Computed values

compound, case, method, remark, result
bare hexagonal La2O3(0001), "ordered monolayer of the amine C12H27N (R-NH2 → RNH2*, R = dodecyl), 2.99 molecules per nm², 2 per cell", optB88-vdW on rev-vdW-DF2 geometries, not checked against measurements, grafting energy per molecule from the vapour onto the ungrafted surface (favourable when negative) -2.07 eV
clean rutile SnO2(110), "ordered monolayer of the sulfonic acid C12H26O3S (R-SO3H → RSO3* + H*, R = dodecyl, H* on a surface anion), molecules packed at 3.11 per nm², 2 to a cell", r2SCAN+rVV10 on rev-vdW-DF2 geometries, not checked against measurements; sensitive to the slab's thickness, grafting energy per molecule from the vapour onto the ungrafted surface (favourable when negative) -3.96 eV
a Si vacancy near the interface of HfO2/SiO2 on Si0.75Ge0.25(001) strained to Si, "1.6 Å into the Si0.75Ge0.25 from interface 4, the lower (001) face of Si0.75Ge0.25 against SiO2, at a site bonded to 4 Si", r2SCAN, one site in one model; shallow levels aren't counted; includes a wider rearrangement of the stack, stable charge state at the VBM of Si0.75Ge0.25 0.00 e; equilibrium charge state with E_F at the conduction band edge of Si0.75Ge0.25 -1 e
polar Pca2_1 ZrO2(001) slab between the Ti faces of two TiN(111) electrodes shorted together, "8 cation planes thick, rock-salt TiN strained to fit the film, abrupt single-domain model, polarization counted from cubic fluorite, with 1/2 F added for each outermost cation at its top interface, polarized away from the top interface", PBEsol with a finer k-mesh on r2SCAN+rVV10 geometries, "the same calculation in HSE06 missed its lab check; a band edge is near the Fermi level in r2SCAN+rVV10, so carriers may spill into the film; electrons in the film probably pin an interface's barrier", Schottky barrier for electrons Φ_Bn (P away from the contact) 0.62 eV; electron barrier Φ_e at the interface with positive bound polarization charge 0.26 eV; hole barrier Φ_h at the interface with negative bound polarization charge 3.25 eV; φ_Bp at the interface where P points from the film into the electrode 3.61 eV